- niobium selenide NbSe2 (P63/mmc), ultrathin sheet, 3 monolayers: PBE+D3(BJ) electronic density of states near the Fermi level (within about 0.2 eV) 0.864 states/eV per atom
- ε-Ag3Sn (Pmmn), (100) surface, 11.9 Å film: r2SCAN electronic density of states near the Fermi level (within about 0.2 eV) 0.276 states/eV per atom
- VMo2GeSi5 (Cm), (010) facet, film thickness 4.5 Å: r2SCAN electronic density of states near the Fermi level (within about 0.2 eV) 0.603 states/eV per atom
- hafnium zirconium titanium nitride HfZr2TiN2 (Amm2), (010) facet, film thickness 11.5 Å: PBE electronic density of states near the Fermi level (within about 0.2 eV) 0.805 states/eV per atom
- RuNi3 intermetallic (Pmmn), (100) facet, film thickness 8.2 Å: LDA electronic density of states near the Fermi level (within about 0.2 eV) 1.738 states/eV per atom
- NbWCN (P3m1), (11-20) facet, film thickness 5.8 Å: r2SCAN electronic density of states near the Fermi level (within about 0.2 eV) 0.593 states/eV per atom
- CuSn4 intermetallic (Ccce), (110) facet, film thickness 5.6 Å: PBE electronic density of states near the Fermi level (within about 0.2 eV) 0.416 states/eV per atom
- α-Pt2Si: WC electronic density of states near the Fermi level (within about 0.2 eV) 0.247 states/eV per atom, mean Fermi velocity ⟨vF⟩ 10.52 10⁵ m/s
- FeB-type YNi (Pnma), (001) surface, 5.5 Å film: PBEsol electronic density of states near the Fermi level (within about 0.2 eV) 0.584 states/eV per atom
- InPb (R-3m), (11-20) surface, 3.5 Å film: RPBE electronic density of states near the Fermi level (within about 0.2 eV) 0.652 states/eV per atom
- hafnium cobalt nickel silicide HfCoNiSi2 (C2/m): PBEsol electronic density of states near the Fermi level (within about 0.2 eV) 0.712 states/eV per atom
- L21 Ru2FeSn, (110) facet, film thickness 6.5 Å: PBE electronic density of states near the Fermi level (within about 0.2 eV) 1.025 states/eV per atom, electron spin polarization in an energy window around EF 10.85 %, highest spin moment of any atom 3.140 Bohr magnetons
- W2MoGeSi5 (Cm), (010) facet, film thickness 9.1 Å: r2SCAN+SOC electronic density of states near the Fermi level (within about 0.2 eV) 0.459 states/eV per atom
- niobium carbide NbC, (0001)-cut slab, ~9 Å thick: PBEsol electronic density of states near the Fermi level (within about 0.2 eV) 0.406 states/eV per atom
- Cu, (0001)-cut slab, ~15 Å thick: PBEsol electronic density of states near the Fermi level (within about 0.2 eV) 0.342 states/eV per atom
- ordered W0.5Mo0.5 (Cmmm), (100) facet, film thickness 7.9 Å: PBEsol electronic density of states near the Fermi level (within about 0.2 eV) 1.335 states/eV per atom